First-principles data

We ran DFT (PBE) on the (1 0 0) face of Ge2Pt3 (Cmcm) (5.3 Å thick layer) and found that its mean NN distance is 2.527 Å, its vertical distance between the film's topmost and bottommost nuclei is 3.429 Å and its minimum distance between any two atoms is 2.450 Å. When the (1 1 0) face of AgCuPtZn (Pmm2) (6.7 Å thick layer) is calculated with DFT (r2SCAN), the mean NN distance is 2.609 Å, the vertical distance between the film's topmost and bottommost nuclei is 4.838 Å and the minimum distance between any two atoms is 2.562 Å. When the (1 0 0) face of perovskite calcium manganite (Pnma) (5.3 Å thick layer) is calculated with DFT (PBEsol) (remark: not the ground state), the mean NN distance is 1.883 Å, the vertical distance between the film's topmost and bottommost nuclei is 4.555 Å and the minimum distance between any two atoms is 1.722 Å. When the (101) surface of Zr2Fe (I4/mcm) (6.3 Å film) is calculated with DFT (r2SCAN), the mean NN distance is 2.500 Å, the vertical distance between the film's topmost and bottommost nuclei is 4.652 Å and the minimum distance between any two atoms is 2.454 Å. We ran rev-vdW-DF2 on a nanosheet of PdS6Ta2 (C2/m) (2-layer stack) and found that its mean NN distance is 2.411 Å, its z_max − z_min of the atomic positions is 9.519 Å and its average layer-to-layer distance is 5.862 Å. When the (0 0 1) face of GeO4Si (P21) (21.4 Å thick layer) is calculated with DFT (PBE), the mean NN distance is 1.673 Å, the vertical distance between the film's topmost and bottommost nuclei is 21.13 Å and the minimum distance between any two atoms is 1.634 Å. We ran DFT (PBE) on the (1 1 0) face of CsRb (Pm-3m) (12.2 Å thick layer) and found that its mean NN distance is 5.064 Å, its vertical distance between the film's topmost and bottommost nuclei is 8.417 Å and its minimum distance between any two atoms is 5.018 Å. We ran DFT (r2SCAN) on the (11-20) face of S2ScTl (P63/mmc) (9.3 Å thick layer) and found that its mean NN distance is 2.635 Å, its vertical distance between the film's topmost and bottommost nuclei is 8.669 Å and its minimum distance between any two atoms is 2.434 Å.